Within rVV10, VZrHfS6 (P312, trigonal) is found to have a magnetic moment per atom of 0.1 μ_B/atom.
The (110) surface of TiFeCoGa (F-43m) (6.1 Å film) was studied in DFT-r2SCAN (remark: doubtful), where its magnetic moment per atom equals 0.6 μ_B/atom.
Within rVV10, CuF3 (copper trifluoride) (C2/m, monoclinic) is found to have a magnetic moment per atom of 0.5 μ_B/atom.
Within vdW-DF2, Ti2VSe6 (C2/m) is found to have a magnetic moment per atom of 0.1 μ_B/atom.
Within DFT-r2SCAN, IrCo2Pt (R-3m) is found to have a magnetic moment per atom of 1.2 μ_B/atom.
Within DFT-HSE06, the (100) facet of Fe4ZrSi2 (P42/mnm, tetragonal) (3.4 Å film) is found to have a magnetic moment per atom of 1.4 μ_B/atom.
The (110) facet of CuNi2Co (P4/mmm, tetragonal) (3.5 Å film) was studied in DFT (LDA), where its magnetic moment per atom equals 0.8 μ_B/atom.
The (10-10) facet of Co3Y2Ge (P63/mmc, hexagonal) (9.0 Å film) was studied in DFT-r2SCAN, where its magnetic moment per atom equals 0.6 μ_B/atom.